crystal & space group & system & method & remark & magnetic moment per atom [μB/atom] \\
\hline
cubic VMnAl$_2$ & F$\bar{4}$3m & (110) surface, 8.3 Å film & DFT-PBEsol & doubtful & 0.22 \\
LaCoNiP$_2$ & - & (100) film, about 8 Å thick & BLYP & - & 0.00 \\
orthorhombic Co$_4$Ni & Immm & - & DFT-HSE06 & - & 1.68 \\
rhombohedral PdNiCu$_2$ & R$\bar{3}$m & (11$\bar{2}$0) surface, 7.8 Å film & DFT (LDA) & - & 0.09 \\
monoclinic Fe$_3$CoB$_4$ & Cm & - & DFT-PBEsol & - & 0.34 \\
orthorhombic CoPt$_5$ & Cmmm & (010) surface, 5.8 Å film & r²SCAN+rVV10 & - & 0.58 \\
L12 MnPd$_3$ & - & - & PBEsol+SOC & - & 1.08 \\
monoclinic CsVSe$_2$ & C2/c & (001) surface, 5.3 Å film & DFT-HSE06 & - & 0.50 \\
orthorhombic TiRuTaVO$_8$ & Imm2 & - & LDA+U & doubtful: the run may have ended in a false, metastable or unconverged electronic or spin state & 0.00 \\
Ti$_{3}$KO$_{6}$ & P2$_{1}$/m & - & r²SCAN-L & - & 0.10 \\
tetragonal FePd$_2$Zn & P4/mmm & (110) surface, 3.9 Å film & WC & - & 0.84 \\
Ir$_8$Rh & - & (100) film, about 8 Å thick ({110} on the underlying cubic axes), with Ni for the outermost Ir & vdW-DF-cx & - & 0.17 \\